Computed values

r2SCAN with semicore states run on amorphous InGaZnO4 of low density (5.53 g/cm³), O atom (bonded to 2 In, 1 Ga and 1 Zn at 1.87 to 2.41 Å), defect-free, quenched sample 4 (remark: such values missed their lab check; a learned potential made the glass) finished: ¹⁷O quadrupolar coupling constant C_Q = -2.36 MHz